Simulation summary

Crystal, Space group, Method, Bulk modulus [GPa]
Bi3AgTe4, "I4/mmm, No. 139", MACE-MPA-0 (machine-learned potential), 38
Be3Ba3As2PH3, "R3, No. 146", r2SCAN meta-GGA, 58